{"formula": "bilayer of GaSe-type Ga2SSe (S-Ga-Ga-Se from the bottom) on H-MoTe2 in AbA CaaC stacking", "case": "sites lettered from the bottom, anions in capitals, strained to a common lattice", "xc": "rev-vdW-DF2 with spin-orbit coupling", "remark": "not checked against measurements", "absolute K-point VBM position (referenced to the vacuum above) [eV]": -4.768, "VBM weight on layer 1 from the bottom [%]": 100, "VBM weight on layer 2 from the bottom [%]": 0.00, "CBM at K vs. vacuum (top surface) [eV]": -3.942, "layer 1 contribution to the CBM (layers counted from the bottom) [%]": 100, "layer 2 contribution to the CBM (layers counted from the bottom) [%]": 0.00}